DFT results

According to r2SCAN+U+rVV10 shifted to the HSE06 gap, Rb2TlVI6 (No. 148) has a zero-frequency electronic refractive index of 2.12, a high-frequency dielectric constant of 4.50, a n(589 nm) of 2.43, a double refraction at long wavelengths of 0.036, a Δn(589 nm) of 0.223 and a direct-transition absorption onset at α = 1 × 10⁴ cm⁻¹ of 1.89 eV.

According to r2SCAN+rVV10 shifted to the HSE06 gap, CaSc2Te4 (P2/m) has a zero-frequency electronic refractive index of 2.95, a high-frequency dielectric constant of 8.70, a n(589 nm) of 3.85, a double refraction at long wavelengths of 0.296, a Δn(589 nm) of 0.984 and a direct-transition absorption onset at α = 1 × 10⁴ cm⁻¹ of 1.78 eV.

According to r2SCAN shifted to the HSE06 gap, K2HfF6 (No. 15) has a zero-frequency electronic refractive index of 1.49, a high-frequency dielectric constant of 2.22, a n(589 nm) of 1.50, a double refraction at long wavelengths of 0.025, a Δn(589 nm) of 0.026 and an Abbe number (ν_d) of 100. In the lab, it shows a refractive index of 1.449 (monoclinic, single crystal, least principal value).

At the r2SCAN+rVV10 shifted to the HSE06 gap level, NaAg2PSe4 (No. 121) shows a zero-frequency electronic refractive index of 2.57, a high-frequency dielectric constant of 6.62, a n(589 nm) of 2.87, a double refraction at long wavelengths of 0.203, a Δn(589 nm) of 0.233 and a direct-transition absorption onset at α = 1 × 10⁴ cm⁻¹ of 2.43 eV.